First-principles data

When the (001) monoclinic ZrO₂ surface (space group P2₁/c) (8.0-Å-thick slab) is calculated with HSE06@PBE, the valence band maximum below the vacuum level is 8.36 eV.
When monoclinic MgGeO₃ (space group Cm) is calculated with BLYP+D3(BJ), the calculated energy gap between occupied and unoccupied states is 0.139 eV.
We ran GGA-PBEsol on the (100) orthorhombic ordered Hf₀.₅Zr₀.₅O₂ surface (space group Pmmn) (3.6-Å-thick slab) and found that its valence band maximum below the vacuum level is 6.13 eV.
We ran GGA-PBE on Sr substituting for Y in LaYAl2O6 (space group R32) (1 in 4) and found that its calculated maximum gap around the Fermi energy is 4.537 eV and its calculated energy gap between occupied and unoccupied states is 0.000 eV.